PrMnGeO$_{5}$ (P$\bar{1}$, triclinic), at 300 K by r2SCAN+U => cubic force at classical thermal amplitudes (% of harmonic) 15, percentage of the inverse lifetime of heat-carrying phonons due to four-phonon collisions 5, coherences' conductivity κ$_{C}$ as a percentage of total lattice thermal conductivity 7
ZnCr$_{2}$O$_{4}$ (Fd$\bar{3}$m, cubic), at 600 K by r2SCAN+U => cubic force at classical thermal amplitudes (% of harmonic) 21, percentage of the inverse lifetime of heat-carrying phonons due to four-phonon collisions 10, coherences' conductivity κ$_{C}$ as a percentage of total lattice thermal conductivity 3
ScSbTe$_{3}$ (Pnma, orthorhombic), at 600 K by r2SCAN+rVV10 => cubic force at classical thermal amplitudes (% of harmonic) 29, percentage of the inverse lifetime of heat-carrying phonons due to four-phonon collisions 21, coherences' conductivity κ$_{C}$ as a percentage of total lattice thermal conductivity 18
Zn$_{2}$ZrF$_{8}$ (C2/m, monoclinic), at 300 K by r2SCAN => cubic force at classical thermal amplitudes (% of harmonic) 21, percentage of the inverse lifetime of heat-carrying phonons due to four-phonon collisions 19, coherences' conductivity κ$_{C}$ as a percentage of total lattice thermal conductivity 24
Mg$_{4}$B$_{6}$O$_{12}$Se (I$\bar{4}$3m, cubic), at 300 K by r2SCAN => cubic force at classical thermal amplitudes (% of harmonic) 12, percentage of the inverse lifetime of heat-carrying phonons due to four-phonon collisions 4, coherences' conductivity κ$_{C}$ as a percentage of total lattice thermal conductivity 4
AuCrSe$_{4}$ (P2/m, monoclinic), at 600 K by r2SCAN => cubic force at classical thermal amplitudes (% of harmonic) 25, percentage of the inverse lifetime of heat-carrying phonons due to four-phonon collisions 10, coherences' conductivity κ$_{C}$ as a percentage of total lattice thermal conductivity 1
α-HfF$_{4}$, at 300 K by r2SCAN => cubic force at classical thermal amplitudes (% of harmonic) 15, percentage of the inverse lifetime of heat-carrying phonons due to four-phonon collisions 5, coherences' conductivity κ$_{C}$ as a percentage of total lattice thermal conductivity 11
Y$_{3}$InO$_{6}$ (Cmc2$_{1}$, orthorhombic), at 600 K by r2SCAN => cubic force at classical thermal amplitudes (% of harmonic) 23, percentage of the inverse lifetime of heat-carrying phonons due to four-phonon collisions 16, coherences' conductivity κ$_{C}$ as a percentage of total lattice thermal conductivity 34
PtS (P42/m), at 600 K by r2SCAN => cubic force at classical thermal amplitudes (% of harmonic) 18, percentage of the inverse lifetime of heat-carrying phonons due to four-phonon collisions 25, coherences' conductivity κ$_{C}$ as a percentage of total lattice thermal conductivity 1
Ca$_{3}$ScRhO$_{6}$ (R$\bar{3}$c, rhombohedral), at 600 K by r2SCAN => cubic force at classical thermal amplitudes (% of harmonic) 20, percentage of the inverse lifetime of heat-carrying phonons due to four-phonon collisions 18, coherences' conductivity κ$_{C}$ as a percentage of total lattice thermal conductivity 33
Nd$_{3}$NiGaS$_{7}$ (P6$_{3}$, hexagonal), at 300 K by r2SCAN => cubic force at classical thermal amplitudes (% of harmonic) 18, percentage of the inverse lifetime of heat-carrying phonons due to four-phonon collisions 4, coherences' conductivity κ$_{C}$ as a percentage of total lattice thermal conductivity 12
Ag$_{2}$BeGeO$_{4}$ (I$\bar{4}$, tetragonal), at 300 K by r2SCAN => cubic force at classical thermal amplitudes (% of harmonic) 18, percentage of the inverse lifetime of heat-carrying phonons due to four-phonon collisions 32, coherences' conductivity κ$_{C}$ as a percentage of total lattice thermal conductivity 16
Ca$_{4}$SiN$_{4}$ (P2$_{1}$/c, monoclinic), at 300 K by r2SCAN => cubic force at classical thermal amplitudes (% of harmonic) 15, percentage of the inverse lifetime of heat-carrying phonons due to four-phonon collisions 7, coherences' conductivity κ$_{C}$ as a percentage of total lattice thermal conductivity 16
Ba$_{2}$GdCl$_{7}$ (P2$_{1}$/c, monoclinic), at 300 K by r2SCAN+rVV10 => cubic force at classical thermal amplitudes (% of harmonic) 21, percentage of the inverse lifetime of heat-carrying phonons due to four-phonon collisions 12, coherences' conductivity κ$_{C}$ as a percentage of total lattice thermal conductivity 44
Sr4Cu2O7 (P21/c), at 300 K by r2SCAN => cubic force at classical thermal amplitudes (% of harmonic) 17, percentage of the inverse lifetime of heat-carrying phonons due to four-phonon collisions 6, coherences' conductivity κ$_{C}$ as a percentage of total lattice thermal conductivity 10
MnScAlS4 (Imma), at 300 K by r2SCAN => cubic force at classical thermal amplitudes (% of harmonic) 19, percentage of the inverse lifetime of heat-carrying phonons due to four-phonon collisions 9, coherences' conductivity κ$_{C}$ as a percentage of total lattice thermal conductivity 5